Simulation summary

aluminium niobate in #18 was studied in revTPSS, where its orientationally averaged effective hole mass (harmonic average) equals 1.482 m_e.